First-principles data

V3Ni (Pm-3n)
functional: GGA-PBEsol
polycrystalline Poisson's ratio ν (Hill average): 0.295
longitudinal wave speed c<sub>L</sub> in a polycrystal: 7.051 km/s
transverse wave speed c<sub>T</sub> in a polycrystalline solid: 3.800 km/s
θ<sub>D</sub> from elastic constants: 548.2 K

ScAlN2 (P3m1), +2% biaxial strain in the (11-20) plane
functional: PBEsol on HSE06 bands with spin–orbit coupling
electron mobility (directional average, 300 K): 140.9 cm²/Vs
electron mobility at 300 K averaged over directions in the strained plane: 125.1 cm²/Vs
300 K electron mobility, perpendicular to the plane of strain: 172.3 cm²/Vs

Cd<sub>4</sub>Mg<sub>2</sub>SSe<sub>4</sub>Te (#12), -2.25% biaxial strain in the (001) plane, other dimensions held
functional: N12
lowest zone-center optical phonon frequency (negative if imaginary): -37.49 cm-1

NaGaSiO<sub>4</sub> (I-4, tetragonal)
functional: LDA
m<sub>e</sub>*: 0.45 m_0

BeSiSb<sub>2</sub> (I-42d, tetragonal)
functional: GGA-PBEsol
enthalpy of formation: 0.10 eV atom⁻¹

In<sub>2</sub>SbAlP<sub>3</sub>As (Pm, monoclinic)
functional: HSE06
enthalpy of formation: -0.18 eV atom⁻¹

Na<sub>2</sub>Bi<sub>2</sub>O<sub>2</sub>SSe (P4mm, tetragonal)
functional: r²SCAN
m<sub>e</sub>*: 0.26 m_0

Pd2AgAu (P2/m)
functional: EAM (force field)
lowest zone-center optical phonon frequency (negative if imaginary): 67.22 cm-1

Co<sub>2</sub>HfSi<sub>2</sub> (I4/mmm, tetragonal)
functional: r²SCAN
remark: without LO-TO splitting
ω<sub>max</sub>(Γ): 536 cm-1

Ca<sub>2</sub>SnSe<sub>2</sub>S<sub>2</sub> (Pbam, orthorhombic)
functional: SevenNet-0 (machine-learned potential)
enthalpy of formation: -1.35 eV atom⁻¹

ZnTeO<sub>4</sub> (P2/c, monoclinic)
functional: r²SCAN
remark: doubtful: two programs disagree under PBEsol
theoretical E<sub>g</sub>: 1.49 eV

HfZrTi<sub>2</sub>As<sub>2</sub> (I4mm, tetragonal)
functional: rMS-RPBEl
enthalpy of formation: -0.99 eV atom⁻¹